DFT results

Compound	Symmetry	Functional	Superconducting transition temperature from isotropic Eliashberg theory [K]
Fe1 Ru1 Si1	Pnma, orthorhombic	isotropic Eliashberg theory in PBEsol	0.0
Ge1 Ni2 V1	P63/mmc, hexagonal	isotropic Eliashberg theory in PBEsol	0.6